Calculated properties

formula, system, method, remark, result
electron-induced heterolytic cleavage CoHF2 → CoF2⁺ + H⁻ in the gas phase, -, PBE0-D3(BJ)//ωB97X-D3(BJ), not checked against measurements, minimum energy thermochemically required for the reaction at 0 K 11.61 eV
amorphous InZnO_x (In/Zn = 1/3), "O atom (neighbours Zn at 1.93 Å (which has 4 O), Zn at 1.95 Å (3 O), Zn at 1.95 Å (3 O), In at 2.22 Å (5 O); 2.48 Å from the defect) at an O vacancy (charge +1; the missing O was bonded to 1 In and 3 Zn; nearest metals Zn at 2.0 Å, Zn at 2.2 Å, In at 2.4 Å, Zn at 2.8 Å and Zn at 3.4 Å)", LAK on r2SCAN geometries, a learned potential made the glass; it may ionize in a larger cell; this form is never the stable one in HSE06, s-projected atomic spin population (PAW sphere) 0.009 electrons; atomic p spin population (PAW sphere) 0.060 electrons
clean Si(100)-p(2×2) surface with asymmetric dimers, "Ta atom (bonded to 5 N) of intact adsorbed Ta(NMe2)5, areal coverage of 0.85 per square nanometer", r2SCAN ΔSCF on r2SCAN+rVV10 geometries, "not checked against measurements; partly dissociated, with a bond stretched by over 18%; at best metastable, as a reacted form is lower; less sure for a transition metal in a compound", initial-state part of the Ta 4f7/2 shift (relative to Ta bonded to 5 N in gaseous Ta(NMe2)5) 3.74 eV
"Ge(100)-(2×1), with one OH and one H on each dimer, and every OH on the same side of the row", "Si atom (in SiH3; bonded to 3 H, and to O of the surface) of the adsorbed product of the step O-H* + SiH3(NiPr2) → O-SiH3* + HNiPr2, coverage 0.78 per nm²", r2SCAN+rVV10, the product may have lower forms, min. Si-H bond distance 1.48 Å; d_max(Si–H) 1.49 Å; distance from adsorbate Si to the bonded surface O atom 1.64 Å; z − z(top heavy atom of the adsorbate-free surface) 0.4 Å